Computed values

formula; symmetry; case; theory; remark; result
PdTi; -; (010) film, approximately 11 Å thick, indexed in the ordered unit cell, with Ni on the outermost Pd sites; PBEsol; -; "average nearest-neighbor distance 2.539 angstrom; geometric thickness (center to center of the outermost atoms) 8.835 angstrom; minimum distance d_min from a substitution site to any atom in the rest of the slab 2.389 angstrom"
Fe₂BiLaO₆; #155; -; r2SCAN; -; total magnetic moment per atom 0.99 μB/atom
SnInBr₃(11-20) surface; #148; film thickness 7.8 Å; HSE06; -; ionization energy 5.74 eV
ThPbI6; P-31c; -; Hartree-Fock; -; "calculated largest gap near E_F 8.266 eV; calculated HOMO-LUMO gap 8.266 eV"
SrAgTeF; P4/nmm; P substituting for Te, 1 in 8; r2SCAN; -; substitution energy E_sub 1.54 eV
GaAlSeSTe; #9; -; HSE06; -; cell volume per atom 27.6 Å3/atom
Au₂BaP₄(100) surface; #70; film thickness 6.5 Å; rev-vdW-DF2; doubtful: it includes the strain energy of another functional's geometry; γ_surf 1.13 J/m2
Mo₂HfO₈; #164; sheet, 2L; rev-vdW-DF2; -; ionization energy 9.00 eV
Al₁₂W; #204; Na at the Al position, 1/24 substitution; PBEsol; -; substitution energy E_sub 1.74 eV
Ca2AlBiO6; P21/c; -; PBEsol; -; cell volume per atom 11.7 Å3/atom
Cu8Sb; I4/mmm; -; PET-MAD-S 1.6 (machine-learned potential); -; incompressibility 118 GPa
CoRhHfSc; #216; -; HSE06; -; calculated band gap E_g 0.00 eV
RbAgC2; P4/mmm; (110) surface, 15.8 Å film; HISS; -; electron affinity (EA) 2.10 eV
ordered Sr₀.₈Ca₀.₂O(001) surface; #87; film thickness 10.1 Å; LDA; -; electron affinity (EA) 1.40 eV
ZnTlLiSe₂(010) surface; #12; film thickness 4.1 Å; HSE12+SOC; doubtful: it includes the strain energy of another functional's geometry; γ_surf 0.26 J/m2
Tl₃SCl; #12; neutral native Tl interstitial, supercell of 30 atoms; HSE06; -; "calculated largest gap near E_F 0.551 eV; calculated HOMO-LUMO gap 0.000 eV"